Task: estimate the transition-state theory on rev-vdW-DF2//r²SCAN+rVV10 result for the reaction MoCp2H2 → C10H11Mo* + H* (by C-H scission; MoCp2H2 = bis(cyclopentadienyl)dihydridomolybdenum) at a full inhibitor layer of aniline (bound by aniline → C6H6N* + ½ H2; 2.6 per nm²) on bare Mo(110) (1.54 nm² cell, gas at 10 Pa) (remark: not checked against measurements; an upper limit; from a constrained structure, not a true saddle; the final products' energy is unknown; the true top may be higher; with estimated vibrations).
Answer: log10 of the net rate per site in s⁻¹ at 150 °C, for this reaction in the absence of competing ones -18.6, log10 of the net rate per site in s⁻¹ at 250 °C, for this reaction in the absence of competing ones -15.3 and log10 of the net rate per site in s⁻¹ at 350 °C, for this reaction in the absence of competing ones -13.0

Q: What does rev-vdW-DF2//r²SCAN+rVV10 give for the removal of one surface atom as HfF4(g) on HF-dosed m-HfO2(-111), initially clean, at an uptake of 5.3 HF nm⁻² (simulation cell with a 1.31 nm² cross-section parallel to the surface) (remark: not checked against measurements; a rebuilt layer, which a real surface needn't reach; an upper bound)?
A: The energy required for removal at the least strongly held site found, any ligands being taken from the surface is 6.29 eV.

Task: estimate the PBE0-D3(BJ)//ωB97X-D3(BJ) result for the gas-phase dissociation In(MeCp)Me2 → In(MeCp)Me + CH3 (remark: not checked against measurements).
Answer: BDE at 0 K 2.43 eV

Task: estimate the r²SCAN-D4/SMD//B3LYP-D4 result for Ge-Ge bond cleavage in Ge(GeH3)(OH)2-GeH3 (a cluster model of germanium) by HF2⁻ in aqueous solution (3 additional explicit water molecules, 1 M etchant, associative mechanism) (remark: this method missed its lab check; the change with temperature is unreliable; a lower path may exist; ωB97M-V's barriers for Ge and SiGe are far above those from measured etch rates).
Answer: log10 of the reaction rate per bond in 1/s from the Eyring equation at 80 °C with 1 M etchant -7.1

Task: estimate the RPBE//r²SCAN+rVV10 result for the reaction CH3* + H* → CH4(g) (recombinative desorption) at the two atoms of one dimer (Si-CH3 and Si-H) on hydrogen-passivated (2×1) reconstruction of the silicon (001) surface, outside the reaction site (cell cross-section 2.36 nm² parallel to the surface) (remark: r2SCAN+rVV10 missed its lab check on barriers).
Answer: Ea 2.78 eV and energy barrier of the reverse surface reaction, from adsorbed products 1.24 eV

Q: What does B3LYP-D4/C-PCM give for the first transition state in the aqueous cleavage of the Si-H bond of Si(SiH3)(PH2)(OH)-H (a cluster model of silicon with phosphorus) by OH⁻ (3 further explicit waters, etchant at 1 mol/L, associative path; at this point: Si-O forms and H transfer)?
A: The interatomic distance r(Si-H) for the bond to the departing group is 1.507 angstrom, the imaginary frequency magnitude is 131 1/cm, the Si···O distance for the bond being formed is 2.453 angstrom and the ∠(forming bond, bond to LG) is 175 deg.

Q: What does rev-vdW-DF2 give for BN adspecies on the Si-terminated (011) surface of IrSi (cell axes b < a < c) (remark: this method missed its lab check)?
A: The formation energy taking BH3(g), NH3(g) and H2(g) as reference states is -0.80 eV.

Task: estimate the r²SCAN+rVV10 result for the added Hf atom (originally bonded to 6 F) carrying 2 py (py = pyridine) on HfF4(100) carrying one additional HfF4 formula unit (simulation cell with a 1.52 nm² cross-section parallel to the surface).
Answer: Hf Bader charge 2.85 e, total Bader charge of the ligands 0.31 e, outward atomic displacement of Hf 0.10 angstrom, d_min(Hf–surface) 2.03 angstrom and number of surface bonds retained by the Hf atom 4